Computed values

According to PBEsol, the (010) surface of La2IrPd (space group P21/m) (6.5 Å film) has a work function of 3.19 eV.